orthorhombic Sr₂SiO₄, (100) facet, Sr termination above O, 2 O, Si and Sr₂O₂, from the bulk band edges by r²SCAN -> conduction band minimum below the vacuum level 0.26 eV
monoclinic Sr₂DyNbO₆ (P2₁/c), F_O, site 4e at 0.18 0.02 0.27 by r²SCAN with HSE06 band edges (remark: further charges may be stable) -> spectral width of the emission at T = 300 K (h⁺ capture, initial q = 0) 0.70 eV